Computed values

P-doped Σ9 (114)[1-10] symmetric tilt grain boundary in bcc W, solute coverage of one atom per 0.85 nm² / DFT (PBEsol) (remark: the same calculation in r2SCAN missed its lab check) / E_seg at the most favorable segregation site, relative to a substitutional site in bulk W (negative if bound): -2.65 eV
F at the coherent interface of W(001) with TiN(001), solute at the most compressed of the W sites, 0.80 nm² of interface per solute, matching 1:1 surface unit cells, rotated 0°, TiN at 5.9% and 5.9% strain / r2SCAN meta-GGA (remark: not checked against measurements; an idealized interface, with no sites tried inside the TiN; a lower, rearranged form isn't counted) / segregation energy from substitutional solution in bulk tungsten (negative when the solute is bound): -0.62 eV